DFT results

[r2SCAN meta-GGA] CaNi31 (space group I4/mmm): formation energy = 0.1 eV per atom
[HSE06+D3] BaSn3S4 (space group Pm): formation energy = -1.0 eV per atom
[r2SCAN meta-GGA] La2CrO6 (space group C2/c): formation energy = -3.0 eV per atom
[r2SCAN+D4] Bi(TeO3)I (space group P21/c): formation energy = -1.1 eV per atom
[r2SCAN meta-GGA] Nd5Ir2Pb (space group I4/mcm): formation energy = -0.7 eV per atom
[r2SCAN+rVV10] HgGa4Sb4Te (space group I-4): formation energy = -0.2 eV per atom
[r2SCAN meta-GGA] CaPd2Si (space group Pnma): formation energy = -0.8 eV per atom
[r2SCAN meta-GGA] Hf2Cu2In (space group P42/mnm): formation energy = -0.3 eV per atom
[DFT (PBEsol)] Sc11Ge10 (space group I4/mmm): formation energy = -0.9 eV per atom
[r2SCAN+U] UMoO5 (space group Pcca): formation energy = -2.8 eV per atom
[r2SCAN+rVV10] Bi7Se10 (space group R3), no spin: formation energy = -0.4 eV per atom
[r2SCAN meta-GGA] HfTi2N3 (space group C2/m): formation energy = -1.9 eV per atom
[r2SCAN+rVV10] DySbTe2Se (space group R3m): formation energy = -1.0 eV per atom
[r2SCAN+rVV10] Nb3Te (space group Pm-3n): formation energy = -0.3 eV per atom
[r2SCAN meta-GGA] Hf6Zn6B (space group Fd-3m), no spin: formation energy = -0.3 eV per atom
[r2SCAN meta-GGA] Zr4BN3 (space group C2/m), no spin: formation energy = -1.6 eV per atom